First-principles data

When Fe7Ni3 (P4/mmm) (j: 1.0, double counting: fixed, bands: pbesol, kelvin: 600) is calculated with PBEsol+DMFT at 600 K with J = 1 eV and a fixed double counting, the magnetic ions' share of the states at the poorer edge of the gap by DMFT, taken as 0 if there is no gap or a wide band sets it is 0.00 %.